DFT results

cubic CoGeMn2 (F-43m, No. 216), (001)-plane biaxial strain: -3% by PBEsol+DMFT -> largest persistent d-electron local moment in the paramagnet 3.309 μB, largest instantaneous d-shell magnetic moment 3.517 μB
hexagonal Au5Mn (P-62m, No. 189) by PBEsol+DMFT -> largest persistent d-electron local moment in the paramagnet 3.939 μB, largest instantaneous d-shell magnetic moment 4.015 μB
cubic N4ScTi3 (Pm-3m, No. 221) by PBEsol+DMFT -> largest persistent d-electron local moment in the paramagnet 0.095 μB, largest instantaneous d-shell magnetic moment 1.415 μB, quasiparticle mass renormalization 1.169
tetragonal AgCRuSc2 (P4/mmm, No. 123) by PBEsol+DMFT -> largest persistent d-electron local moment in the paramagnet 0.063 μB, largest instantaneous d-shell magnetic moment 1.500 μB, quasiparticle mass renormalization 1.042
delafossite CuAlO2 (R-3m), +2% uniaxial strain along [0001] by PBEsol+DMFT -> largest persistent d-electron local moment in the paramagnet 0.005 μB, largest instantaneous d-shell magnetic moment 0.353 μB
monoclinic Co7NiTi4 (P2/m, No. 10), under an applied pressure of 10 GPa by PBEsol+DMFT -> largest persistent d-electron local moment in the paramagnet 0.216 μB, largest instantaneous d-shell magnetic moment 1.635 μB, quasiparticle mass renormalization 1.369
hexagonal AlMnNb (P63/mmc, No. 194), fixed TiNbAl cell by PBEsol+DMFT -> largest persistent d-electron local moment in the paramagnet 2.729 μB, largest instantaneous d-shell magnetic moment 3.127 μB
cubic GaRhRuSc (F-43m, No. 216) by PBEsol+DMFT -> largest persistent d-electron local moment in the paramagnet 0.104 μB, largest instantaneous d-shell magnetic moment 1.432 μB, quasiparticle mass renormalization 1.106